{"compound": "ordered YNiAl0.5Ga1.5", "space_group": "Cm, no. 8", "method": "r2SCAN+rVV10", "DOS within ~0.4 eV of EF [states/eV per atom]": 0.393, "alloy formation enthalpy from the Cmcm parent compounds YNiGa2 and YNiAl2 [meV/atom]": -0.620}
{"compound": "Sr2IrGe", "space_group": "R3m, no. 160", "method": "HSE06", "DOS within ~0.4 eV of EF [states/eV per atom]": 0.651}
{"compound": "ZrOs3B2", "space_group": "P6/mmm, no. 191", "method": "r2SCAN", "DOS within ~0.4 eV of EF [states/eV per atom]": 0.591}
{"compound": "WVS4", "space_group": "P-6m2, no. 187", "system": "Ta_V, 1 in 4", "method": "PBEsol", "DOS within ~0.4 eV of EF [states/eV per atom]": 0.304, "spin polarization near EF [%]": -15.31, "total magnetization of the cell [Bohr magnetons]": 2.609, "largest on-site spin moment [Bohr magnetons]": 0.869}
{"compound": "ZrTi2N", "space_group": "Cmmm, no. 65", "system": "Nb_Ti, 1 in 18", "method": "PBEsol", "DOS within ~0.4 eV of EF [states/eV per atom]": 0.589}
{"compound": "MgRuAs", "space_group": "P4/nmm, no. 129", "system": "Fe_Ru, 1 in 8", "method": "PBEsol", "DOS within ~0.4 eV of EF [states/eV per atom]": 0.517}
{"compound": "BaPtIrGe2", "space_group": "I-4m2, no. 119", "system": "neutral Pt_Ir, 25-atom cell", "method": "r2SCAN", "DOS within ~0.4 eV of EF [states/eV per atom]": 0.447}
{"compound": "Pb3CdS4", "space_group": "Pm-3m, no. 221", "method": "BLYP", "DOS within ~0.4 eV of EF [states/eV per atom]": 0.186}
{"compound": "Mg2Pd8Zn", "space_group": "P4/mmm, no. 123", "method": "HSE06", "DOS within ~0.4 eV of EF [states/eV per atom]": 0.522}
{"compound": "Ru2PtCuAl2", "space_group": "Cmmm, no. 65", "system": "neutral Vac_Al, 24-atom cell", "method": "rev-vdW-DF2", "DOS within ~0.4 eV of EF [states/eV per atom]": 0.935}
{"compound": "Y4PtIn3", "space_group": "P4/mmm, no. 123", "method": "r2SCAN+SOC", "DOS within ~0.4 eV of EF [states/eV per atom]": 0.562}
{"compound": "Pt2PdNi4", "space_group": "R3m, no. 160", "system": "Al_Ni (next to 9 Ni and 3 Pd), 25% Al", "method": "PBEsol", "DOS within ~0.4 eV of EF [states/eV per atom]": 1.248, "spin polarization near EF [%]": -33.19, "total magnetization of the cell [Bohr magnetons]": 1.824, "largest on-site spin moment [Bohr magnetons]": 0.676}
{"compound": "Ag2Cu", "space_group": "P-3m1, no. 164", "method": "HSE12", "DOS within ~0.4 eV of EF [states/eV per atom]": 0.215}
{"compound": "YHf5N6", "space_group": "C2/m, no. 12", "system": "neutral Vac_Hf (site 2 of 3), 36-atom cell", "method": "OFR2", "DOS within ~0.4 eV of EF [states/eV per atom]": 0.229}
{"compound": "TaPt3Se8", "space_group": "P-3m1, no. 164", "method": "r2SCAN+D3(BJ)", "DOS within ~0.4 eV of EF [states/eV per atom]": 0.221}
{"compound": "BaAu2InBi", "space_group": "I-4m2", "system": "Cd substituting for In, 1 in 5", "method": "PBEsol", "DOS within ~0.4 eV of EF [states/eV per atom]": 0.467}
{"compound": "La5Ni5Cu2", "space_group": "C2/m, no. 12", "method": "r2SCAN+SOC", "DOS within ~0.4 eV of EF [states/eV per atom]": 0.668}
{"compound": "Zr6PtSb2", "space_group": "P31m", "system": "Bi substituting for Sb, 1 in 12", "method": "optB88-vdW", "DOS within ~0.4 eV of EF [states/eV per atom]": 0.772}
{"compound": "CaRhP", "space_group": "P213, no. 198", "system": "S_P, 1 in 8", "method": "optB88-vdW", "DOS within ~0.4 eV of EF [states/eV per atom]": 0.329}
{"compound": "ordered ZrSiTe0.5Se0.5", "space_group": "P4mm, no. 99", "method": "OFR2", "remark": "doubtful", "DOS within ~0.4 eV of EF [states/eV per atom]": 0.174}
{"compound": "MoSi2-type Ti2Pd", "system": "Sb_Pd, 1 in 9", "method": "r2SCAN", "DOS within ~0.4 eV of EF [states/eV per atom]": 0.777}
{"compound": "TaRh3Co3Al", "space_group": "Amm2, no. 38", "method": "SOGGA11", "DOS within ~0.4 eV of EF [states/eV per atom]": 1.182}
{"compound": "Hf10NiPd", "space_group": "C2/m, no. 12", "method": "r2SCAN", "DOS within ~0.4 eV of EF [states/eV per atom]": 1.073}
{"compound": "Sc2ZrAlC", "space_group": "P4/mmm", "system": "B substituting for C, 1 in 6", "method": "HSE03", "DOS within ~0.4 eV of EF [states/eV per atom]": 0.330}
{"compound": "TiRh4Al3", "space_group": "P4/mmm, no. 123", "system": "neutral Vac_Al (site 2 of 3), 32-atom cell", "method": "rev-vdW-DF2", "DOS within ~0.4 eV of EF [states/eV per atom]": 0.378}
{"compound": "ScHfMo4", "space_group": "F-43m, no. 216", "system": "W_Mo, 1 in 16", "method": "rev-vdW-DF2", "DOS within ~0.4 eV of EF [states/eV per atom]": 0.827}
{"compound": "TiTaCN", "space_group": "R3m", "system": "O substituting for C, 1 in 7", "method": "r2SCAN-L", "DOS within ~0.4 eV of EF [states/eV per atom]": 0.383}
{"compound": "Ti6FeGe2", "space_group": "P-62m, no. 189", "system": "neutral Vac_Ti (13-fold site), 27-atom cell", "method": "HSE06", "DOS within ~0.4 eV of EF [states/eV per atom]": 0.657}
{"compound": "Mn2Ag2AlS6", "space_group": "C2/m, no. 12", "method": "LDA", "DOS within ~0.4 eV of EF [states/eV per atom]": 0.388, "spin polarization near EF [%]": -89.57, "largest on-site spin moment [Bohr magnetons]": 2.343}
{"compound": "La5CuBi3", "space_group": "P63/mcm", "method": "r2SCAN", "DOS within ~0.4 eV of EF [states/eV per atom]": 1.030}
{"compound": "La2Pt3NiIn2", "space_group": "P3m1, no. 156", "system": "neutral Ni_Pt (next to 3 In, 4 La, 1 Ni and 3 Pt), 32-atom cell", "method": "HSE12s", "DOS within ~0.4 eV of EF [states/eV per atom]": 0.436}
{"compound": "CaMg2Pd9", "space_group": "P4/mmm, no. 123", "system": "neutral Vac_Pd (site 2 of 4), 24-atom cell", "method": "OFR2", "DOS within ~0.4 eV of EF [states/eV per atom]": 0.771}